Computed values

We ran r2SCAN on an O atom (bonded to 2 In and 2 Zn at 1.96 to 2.25 Å) in InGaZnO₄ with an amorphous structure (quenched, defect-free, sample ID 8) (remark: such values missed their lab check; a learned potential made the glass) and found that its quadrupole coupling C_Q of ¹⁷O is 1.29 MHz and its field-gradient asymmetry η is 0.30.